DFT results

formula; symmetry; case; method; remark; result
Sc4FeCo; P4/mmm; -; WC; doubtful: it includes the strain energy of another functional's geometry; E_f -0.21 eV per atom
IrNi5; C2/m; +1.6% strain along [001], no Poisson relaxation; PET-OMat-S (machine-learned potential); -; "strain energy 3.220 meV per atom; tension-positive uniaxial stress 5.481 GPa"